First-principles data

We ran r2SCAN+rVV10 on (cyclopentadienyl)tris(dimethylamido)hafnium adsorbed on a full inhibitor layer of benzenethiol (bound by PhSH → C6H5* + S* + ½ H2; 1.9 per nm²), less one molecule per cell, on clean Ru(0001) (1.57 nm² cell) and found that its shortest C–Ru distance between the molecule and the surface (C in the molecule, Ru in the surface) is 2.14 angstrom, its height of the precursor Hf atom above the topmost heavy atom of the undisturbed layer is 2.1 angstrom and its net Bader charge of the adsorbed molecule is -0.21 e.